Calculated properties

* CuAuS (Cmme): r²SCAN total magnetic moment per atom 0.0 μB/atom
* MnCoAl2 (P4/mmm): r²SCAN mass per unit volume 5.62 g/cm3, formation energy with respect to competing phases 20 meV per atom, cohesive energy (E_coh) 4.20 eV/atom, D(E_F) 0.33 per eV per atom